Task: estimate the HSE06 ΔSCF on r²SCAN geometries result for a-In-Ga-O (cation ratio In:Ga = 3:1) (defect-free, quenched sample 4) (remark: such values missed their lab check; a learned potential made the glass).
Answer: offset of the average oxygen 1s minus indium 3d binding-energy difference from the crystalline In₂O₃ value -0.04 eV and shift in the mean binding-energy separation (O 1s minus Ga 2p) with respect to crystalline β-Ga₂O₃ -0.33 eV

Q: What does RPBE give for atomic F adsorbed on Pt(111), with a quarter layer of O in fcc hollows (2×2) (coverage 0.94 per nm²) (remark: not checked against measurements)?
A: The energy of adsorption, negative when adsorption is favorable is -2.70 eV and the adsorption energy using one-half the total energy of free F₂ as the zero is -1.72 eV.

Task: estimate the ωB97X-D3(BJ) result for gaseous SiMe3(OAc)⁺ (doublet, cation of: (acetato)trimethylsilane).
Answer: Hirshfeld partial charge on silicon 0.53 e, least positive Hirshfeld charge on one methyl ligand 0.04 e, most positive Hirshfeld partial charge among the CH3 ligands 0.22 e, Hirshfeld charge on the acetato ligand 0.17 e, Hirshfeld spin on Si 0.12 and lowest methyl ligand spin population (Hirshfeld) 0.04

Task: estimate the optB88-vdW//PBE0-D3(BJ) result for the gas-phase reaction SiH3I → SiH2 + HI (remark: not checked against measurements).
Answer: heat of reaction, ΔH, at 298 K 294.1 kJ/mol

Task: estimate the harmonic transition-state theory on optB88-vdW//rev-vdW-DF2 result for the reaction CH3* → CH2* + H* on Al-terminated θ-CuAl2(001) precovered with 4.1 CH3 per nm² (1.46 nm² cell) (remark: the same calculation in rev-vdW-DF2 missed its lab check on clean surfaces' barriers; the surface itself rearranges).
Answer: log10 kf(200 °C) in s⁻¹ -2.1, log10 kf(300 °C) in s⁻¹ 0.5, log10 kf(400 °C) in s⁻¹ 2.3 and log10 of the reverse rate constant in s⁻¹ at 300 °C, per site at unit coverages -1.5

Q: What does RPBE give for C replacing Si in orthorhombic TiSi₂ (titanium disilicide) (space group Fddd) (with a the shortest axis and c the longest) (remark: not checked against measurements)?
A: The formation energy relative to the most stable C site in the extreme Ti-rich limit, where a native defect has zero formation energy is 0.30 eV, the formation energy relative to the most stable C site in the extreme Si-rich limit, where a native defect has zero formation energy is 1.99 eV and the E_f − E_f,min for C sites at mid-range chemical potentials is 1.14 eV.

Q: What does r²SCAN with HSE06 band edges give for the Au interstitial in cubic C (carbon) (space group Fd3̄m) (in the growth that favours it most, with chemical potentials relative to the elements of 0 eV for Au) (remark: a lower state may be missing; not converged with the cell's size; not checked against measurements)?
A: The E_f(q = 0, EF = E_VBM) is 24.27 eV.

Task: estimate the r²SCAN+rVV10 result for initially bare wurtzite ZnO(101̄0) after replacing 1.5 O per nm² by 2 Br apiece (1.34 nm² cell).
Answer: mean atoms-in-molecules (AIM) charge by Bader partitioning for added Br with Zn coordination number 2 -0.53 e and ⟨d(Br–Zn)⟩ for added Br bonded to 2 Zn 2.485 angstrom

Q: What does r2SCAN give for an O atom (bonded to 2 In and 1 Ga; 3.90 Å from the defect) at interstitial H (charge -1; as a hydroxyl; nearest metals Zn at 2.3 Å, Zn at 2.4 Å, Zn at 2.5 Å, In at 2.5 Å and Zn at 2.7 Å) in amorphous In-Ga-Zn oxide (In:Ga:Zn = 2:1:3) (remark: not checked against measurements; a learned potential made the glass; it may ionize in a larger cell; metals trap two of the electrons, and in HSE06 such forms are almost never as stable as charge +1; includes a lasting rearrangement of the glass; without the cell's charged background, about 0.2 eV higher per unit of positive charge; with the core hole its sign may differ)?
A: The initial-state O 1s core-level binding energy shift relative to the O average in the defect-free film is -0.58 eV and the initial-state O 1s core-level binding energy shift relative to the same atom in the defect-free structure is -0.17 eV.

Task: estimate the PBEsol on r²SCAN+rVV10 geometries result for Al-substituted rutile TiO₂ (8-f.u. supercell, 2 Al_Ti, 1 oxygen vacancy) (lowest arrangement found, (110) film strained 50% of the way to the lattice of MoO2, space group Cm, the ideal rutile cell's axes a ≤ b) (remark: this method missed its lab check).
Answer: high-frequency dielectric constant along a 5.54, b-axis optical permittivity 5.54 and optical permittivity ε∞ along c 6.60

Q: What does transition-state theory on rev-vdW-DF2//r²SCAN+rVV10 give for the reaction SiMe2(NMe2)2 → SiMe2(NMe2)* + NMe2* (SiMe2(NMe2)2 = bis(dimethylamino)dimethylsilane) on amorphous Al₂O₃ with 7.2×10¹⁴ OH/cm² (1.11 nm² cell, gas at 10 Pa) (remark: this method missed its lab check on sticking probabilities; one patch of a glass that a learned potential made; other bonds change too; the saddle covers only part of the step; the slab has a lower form; with estimated vibrations)?
A: The decadic logarithm of the rate coefficient in s⁻¹ for reaction out of the adsorbed state at 250 °C is -4.6.

Task: estimate the r²SCAN+rVV10 with HSE06 band edges result for the Zn interstitial in α-germanium(II) telluride (in the growth that favours it most, with chemical potentials relative to the elements of -0.98 eV for Zn) (remark: a lower state may be missing; not checked against measurements).
Answer: E_f(q = +2, EF = E_VBM) 1.69 eV, E_f(q = +1, EF = E_VBM) 2.31 eV and E_f(q = 0, EF = E_VBM) 2.55 eV

Q: What does r2SCAN give for a Ga atom (neighbours O at 1.89, 1.93, 1.94 and 2.05 Å; H at 1.63 Å; nearest metal Zn at 3.18 Å; 1.63 Å from the defect) at an O vacancy holding one H (charge -1; as H on metal; the missing O was bonded to 2 In and 2 Ga; nearest metals Ga at 1.8 Å, Ga at 2.2 Å, In at 2.3 Å, In at 2.3 Å and Ga at 3.4 Å) in non-crystalline In–Ga–Zn oxide with [In]:[Ga]:[Zn] = 4:1:1 (remark: such values missed their lab check; a learned potential made the glass; the structure isn't a minimum in HSE06; it may ionize in a larger cell; metals trap two of the electrons, and in HSE06 such forms are almost never as stable as charge +1)?
A: The ⁷¹Ga quadrupolar coupling constant C_Q is 8.5 MHz and the electric field gradient asymmetry parameter is 0.57.

Q: What does r²SCAN-D4//ωB97X-D3(BJ) give for the gas-phase dissociative electron attachment e⁻ + SiH2(NMe2)2 → SiH(NMe2)2⁻ + H (remark: not checked against measurements)?
A: The thermochemical onset at 0 K is 2.82 eV.

Task: estimate the LC-ωPBE-D3(BJ)/SMD//B3LYP-D4 result for breaking of the Si–O bond in the SiO₂ model compound Si(OH)₃-OSi(OH)₃ by ethanoic acid under aqueous conditions (3 further explicit waters, etchant at 1 mol/L, associative path) (remark: this method missed its lab check).
Answer: relative Gibbs energy of the pre-reactive complex (25 °C, separated reactants as zero) 9.1 kJ/mol, Gibbs energy of activation Δ‡G for TS1 measured from the isolated reactants (formation of the Si-O bond, 25 °C) 64.7 kJ/mol, free-energy difference at 25 °C (first intermediate, an adduct, minus separated reactants) 58.6 kJ/mol, relative free energy of the second transition structure (H transfer) at 25 °C, with the sum of the isolated reactants set to zero 70.6 kJ/mol, ΔG(IM2) relative to isolated reactants (adduct, T = 25 °C) 70.3 kJ/mol and Gibbs free energy of TS3 (Si-O bond cleavage) relative to the separated reactants at 25 °C 77.2 kJ/mol

Q: What does r²SCAN + Boltzmann transport with a constant mean free path give for CrB-type scandium monosilicide (r2SCAN structure, axes c < a < b) (remark: this method missed its lab check; so anisotropic that a polycrystal's value can lie far from the mean)?
A: The low-field ordinary Hall constant at 295 K for a field applied along the a direction (positive if hole-like) is 0.115 ×10⁻¹⁰ m³/C, the weak-field ordinary Hall coefficient at 295 K with the magnetic field along the b axis is 0.178 ×10⁻¹⁰ m³/C, the low-field ordinary RH (295 K, H ∥ c) is 3.74 ×10⁻¹⁰ m³/C and the ordinary RH at 295 K (low-field limit, directional average, negative if electron-like) is 1.34 ×10⁻¹⁰ m³/C.

Task: estimate the CCSD(T)//ωB97X-D3(BJ) result for the CHCl + O⁺ + 2e⁻ channel in the electron ionization of gas-phase HCOCl (remark: not checked against measurements; a ground state's spin is unsure; spin-contaminated).
Answer: thermochemical onset at 0 K 21.21 eV

Q: What does HSE06 on r²SCAN geometries give for an O atom (bonded to 1 In and 2 Ga at 1.84 to 2.21 Å) in amorphous In-Ga oxide (In:Ga = 1:5) (defect-free, quenched sample 2) (remark: such values missed their lab check; a learned potential made the glass)?
A: The ¹⁷O quadrupolar coupling constant C_Q is 5.69 MHz.

Task: estimate the PBEsol (partly with r²SCAN force constants) + T-matrix and Boltzmann transport result for Zn on Ga's site in beta-Ga2O3 (space group C2/m) (tetrahedral Ga site, charge -1, no free-carrier scattering, 1e20 defects/cm³) (remark: the same calculation in r2SCAN missed its lab check on dopants that give free carriers; the defect's scattering is probably a little low; the longest shear waves are probably too slow).
Answer: defect contribution to the mean phonon scattering rate at 1 THz 0.11 ns⁻¹

Q: What does transition-state theory on rev-vdW-DF2//r²SCAN+rVV10 give for RuO4 adsorbed on a full inhibitor layer of benzotriazole (bound by benzotriazole + NH2* → C6H4N3* + NH3; 3.4 per nm²), less one molecule per cell, on amorphous Si₃N₄ with surface densities of 4.3 NH₂ and 4.3 NH per nm² (1.16 nm² cell) (remark: not checked against measurements; one patch of a glass that a learned potential made; the slab has a lower form; with estimated vibrations)?
A: The Arrhenius activation energy Ea,des for desorption of the intact molecule, T = 250 °C is 0.45 eV, the base-10 logarithm of the rate constant for desorption of the intact molecule in s⁻¹ at 150 °C is 10.0, the base-10 logarithm of the rate constant for desorption of the intact molecule in s⁻¹ at 250 °C is 11.0 and the base-10 logarithm of the rate constant for desorption of the intact molecule in s⁻¹ at 350 °C is 11.7.

Q: What does ωB97M-V//PBE0-D3(BJ) give for the gas-phase reaction Cu(dmae)2 → Cu(dmae) + dmae (dmae: 2-dimethylaminoethoxo) (remark: not checked against measurements)?
A: The bond-breaking enthalpy at 298 K is 353.5 kJ/mol, the ΔGr at 298 K and 1 bar is 287 kJ/mol, the ΔGr at 500 K and 1 bar is 241 kJ/mol and the ΔGr at 700 K and 1 bar is 195 kJ/mol.

Q: What does transition-state theory on rev-vdW-DF2//r²SCAN+rVV10 give for the reaction [C5H9O2]* + Ru(EtCp)2 → EtCp* + [C5H9O2]Ru(EtCp)* (Ru(EtCp)2 = bis(ethylcyclopentadienyl)ruthenium) at a full inhibitor layer of pivalic acid (bound by tBuCOOH → C5H9O2* + ½ H2; 3.9 per nm²) on clean TiN (100) facet (1.78 nm² cell, gas at 10 Pa) (remark: not checked against measurements; from a constrained structure, not a true saddle; its electronic state is in doubt; the reference layer relaxed to a lower form; with estimated vibrations)?
A: The decadic logarithm of the rate coefficient in s⁻¹ for reaction out of the adsorbed state at 250 °C is -86.3.

Task: estimate the RPBE//r²SCAN+rVV10 result for a neutral Sn atom on Si's site in clean Si(001)-2×1, calculated in a cell of four dimers (1.18 nm² cell) (remark: r2SCAN+rVV10 missed its lab check).
Answer: ΔE_seg (L9 → L6), <0 favourable -0.02 eV

Task: estimate the PBEsol result for a surface step running in the [011] direction on the (100) facet with aluminum termination of cubic RuAl (ruthenium monoaluminide) (space group Pm3̄m) (unreconstructed, one layer high, from the vicinal (2 -1 1) surface with terraces 4.2 Å wide, lowest-energy edge termination in PBEsol at midway chemical potentials, whose least coordinated atom is Al with 6 neighbours, stoichiometric, for the Al atom with 13 neighbours within 3.09 Å).
Answer: displacement Δz from the ideal bulk site along the outward normal of the vicinal surface -0.02 angstrom and mean bond strain with respect to the bulk crystal -0.8 %